Computed values

formula	symmetry	method	result
TaInMnO6	P42nm	DFT-HSE06	sizes of the largest moments within atomic spheres (Mn) 2.65 μB
VBaF6	P-1	DFT-HSE06	sizes of the largest moments within atomic spheres (V) 0.77 μB
VGa4O8	C2/m	DFT-HSE06	sizes of the largest moments within atomic spheres (V) 0.81 μB
MnNaRb3Cl6	R-3m	DFT-HSE06	sizes of the largest moments within atomic spheres (Mn) 4.51 μB